Computed values

Crystal & Symmetry & System & Theory & Result \\
\hline
Ba$_{4}$Y$_{3}$LuO$_{10}$ (barium yttrium lutetium oxide) & Cm, #8 & -3% equibiaxial strain in (010) & r²SCAN & lowest Γ-point phonon frequency excluding acoustic modes (imaginary reported as negative) 65.59 cm-1; ⟨ε$_{∞}$⟩ 3.766; mean long-wavelength refractive index 1.940 \\
Au$_{2}$AgNiIn$_{2}$ intermetallic & C2, #5 & +3% equibiaxial strain in (010) & PET-OMat-S (machine-learned potential) & lowest Γ-point phonon frequency excluding acoustic modes (imaginary reported as negative) 31.60 cm-1 \\
MgSn4Se5 & R-3m & -0.5% biaxial strain in the (0001) plane & r²SCAN & lowest Γ-point phonon frequency excluding acoustic modes (imaginary reported as negative) 18.33 cm-1 \\
NbAsP & P4/nmm, #129 & - & PBEsol & lowest Γ-point phonon frequency excluding acoustic modes (imaginary reported as negative) 119.4 cm-1; ρ$_{ph}$(300 K) in the ab plane 31.47 μΩ·cm; c-axis resistivity due to electron-phonon scattering at room temperature 55.38 μΩ·cm; electron-phonon coupling parameter 0.713; electronic MFP λ$_{e}$ (T = 300 K) 3.673 nm \\